At the GGA-PBEsol level, Sr6NiIn2 [P-62m, hexagonal] shows a magnetic moment of 0.00 μB per atom.

At the r2SCAN meta-GGA level, SrPbLa2Ni2Ru2O12 [R3, rhombohedral] shows a magnetic moment of 0.00 μB per atom.

At the r2SCAN meta-GGA level, Hf6CI12 [R-3, rhombohedral] shows a magnetic moment of 0.00 μB per atom.

At the r2SCANh level, CdSnGeP2Cl2 [P3m1, trigonal] shows a magnetic moment of 0.00 μB per atom.

According to r2SCAN meta-GGA, ScV3B8 [P6/mmm, hexagonal] has a magnetic moment of 0.00 μB per atom.

According to r2SCANh, BaCdSnP2 [R-3m, rhombohedral] has a magnetic moment of 0.00 μB per atom.

At the r2SCAN meta-GGA level, PtGaSi [Cmce, orthorhombic] shows a magnetic moment of 0.00 μB per atom.

At the r2SCAN meta-GGA level, Re5Os8Cu [P-6m2, hexagonal] shows a magnetic moment of 0.00 μB per atom.

At the r2SCAN+D4 level, PtAu3H2 [Cmcm] shows a magnetic moment of 0.00 μB per atom.

At the r2SCAN meta-GGA level, GeOF2 [Pna21, orthorhombic] shows a magnetic moment of 0.00 μB per atom.

According to r2SCAN meta-GGA, cubic BaSnO3 [Pm-3m] has a magnetic moment of 0.00 μB per atom.

According to r2SCAN+U, Fe5O8 [P4332, cubic] has a magnetic moment of 0.31 μB per atom.

According to r2SCAN meta-GGA, Pd5TlAs [P4/mmm, tetragonal] has a magnetic moment of 0.00 μB per atom.

According to HSE06 hybrid DFT, Zn5BeSe4Br4 [P-42m] has a magnetic moment of 0.00 μB per atom.

At the r2SCAN+rVV10 level, GaAlSi2As2 [P63mc, hexagonal] shows a magnetic moment of 0.00 μB per atom.

According to r2SCAN meta-GGA, Cu3BS4 [P-43m, cubic] has a magnetic moment of 0.00 μB per atom.

According to r2SCAN meta-GGA, BaSr4MgSiTe4 [P4/nmm] has a magnetic moment of 0.00 μB per atom.

According to HSE06 hybrid DFT, KSnSb [P3m1, trigonal] has a magnetic moment of 0.00 μB per atom.

According to HSE06+D3, Zn(NO2)F3 [P63/m] has a magnetic moment of 0.00 μB per atom.

According to r2SCAN meta-GGA, V3Ru5CuGe [R-3m] has a magnetic moment of 0.00 μB per atom.

At the HSE06 hybrid DFT level, Ag2CuSbS4 [I-42m, tetragonal] shows a magnetic moment of 0.00 μB per atom.

According to r2SCAN meta-GGA, HfCuSi [I4/mmm, tetragonal] has a magnetic moment of 0.00 μB per atom.

According to r2SCAN meta-GGA, Fe8Co7Ni [Pm-3m, cubic] has a magnetic moment of 2.36 μB per atom.

At the r2SCAN meta-GGA level, PaOs2 [C2221, orthorhombic] shows a magnetic moment of 0.00 μB per atom.

At the r2SCAN meta-GGA level, Ta3W2MoN4 [Amm2, orthorhombic] shows a magnetic moment of 0.00 μB per atom.

According to r2SCAN+U, TlCuO2 [R-3m] has a magnetic moment of 0.00 μB per atom.

According to r2SCAN meta-GGA, Sr3Ti3O8 [Pmma, orthorhombic] (remark: the magnetic order is undecided) has a magnetic moment of 0.03 μB per atom.

According to r2SCAN meta-GGA, MgCoB4 [Pbam] has a magnetic moment of 0.00 μB per atom.

According to r2SCAN+rVV10, Au6Sn7Si3P12 [C2, monoclinic] has a magnetic moment of 0.00 μB per atom.

At the r2SCAN+rVV10 level, CsRb3(SeH)2I2 [R3m] shows a magnetic moment of 0.00 μB per atom.

At the r2SCAN meta-GGA level, LaAlN2 [P3121, trigonal] shows a magnetic moment of 0.00 μB per atom.

At the r2SCAN meta-GGA level, TlSn2Br5 [I4/mcm, tetragonal] shows a magnetic moment of 0.00 μB per atom.